At the r2SCAN shifted to the HSE06 gap level, Na2CaSbH [P4/mmm] shows a n(0) of 2.63, an electronic part of the relative permittivity (εel) of 6.94, a n at 589 nm of 3.44, a long-wavelength Δn of 0.271, an optical birefringence at 589 nm of 0.993 and a photon energy at which the direct absorption coefficient reaches 1 μm⁻¹ of 2.13 eV. According to r²SCAN, quaternary Heusler MnFeCoGe has a Mn 3d partial density of states at the Fermi level per eV per Mn atom of 0.36, a Fe 3d partial density of states at the Fermi level per eV per Fe atom of 0.94, a Co 3d partial density of states at the Fermi level per eV per Co atom of 0.41, a Ge 4s partial density of states at the Fermi level per eV per Ge atom of 0.008 and a Ge 4p partial density of states at the Fermi level per eV per Ge atom of 0.12. At the r²SCAN level, Hf6MoPt [I4/mmm] shows an interband contribution to ε2 at 3 eV of 17 and an interband contribution to ε2 at 5 eV of 11. At the r²SCAN level, VFe4Ir [C2/m] shows a mean atoms-in-molecules (AIM) basin volume for V of 10.4 Å³, a mean atoms-in-molecules (AIM) basin volume for Fe of 11.7 Å³ and a mean atoms-in-molecules (AIM) basin volume for Ir of 18.5 Å³. At the r2SCAN+rVV10 level, Rb2Li2HfSe4 [C2/m] shows a formation energy of -1.53 eV per atom. At the r²SCAN level, NbVAu [P-1] shows a C44 of 65.2 GPa, a C55 of 48.2 GPa, a C66 of 29.8 GPa, a C14 of -1.7 GPa, a C15 of 4.6 GPa and a C16 of 10.0 GPa. According to r²SCAN, Mg4AuZn [I422] has a per-atom electron population of the occupied Au(5d) states of 9.8, a band center ε_5d − EF of occupied Au states of -5.51 eV, a per-atom electron population of the occupied Zn(3d) states of 10 and a band center ε_3d − EF of occupied Zn states of -7.83 eV. At the r2SCAN+U level, Tl2Ni(SeO4)2·6H2O [P21/c] shows a C11 of 37.0 GPa, a C12 of 20.1 GPa, a C13 of 24.1 GPa, a C22 of 46.1 GPa, a C23 of 17.0 GPa and a C33 of 48.2 GPa.